Computed values

rhombohedral MgTcF6 (R-3, No. 148), at 10 gigapascals | r2SCAN meta-GGA | a-axis lattice constant 4.636 Å | lattice constant c 13.60 Å | calculated density 4.649 g cm⁻³ | mean nearest-neighbour distance 1.921 Å